tetragonal ordered HgTe₀.₅S₀.₅ (space group P-4m2) by PET-OMat-S+D3(BJ) (machine-learned potential) → ΔE_mix vs. F-43m HgTe and F-43m HgS 21.41 meV/atom